DFT results

HSE06 predicts that a (100)-oriented surface of Nb8Co intermetallic (I4/mmm) (4.8 Å slab) (remark: doubtful) has a work function φ of 3.67 eV.